First-principles data

We ran HISS on AuGaSTe (I2₁2₁2₁) (on the lattice of AgGaSTe) and found that its theoretical lowest direct bandgap is 1.091 eV.

When Nb3C2 (R3m) is calculated with PET-OMAD-S (machine-learned potential), the ΔHf is -0.55 eV per atom.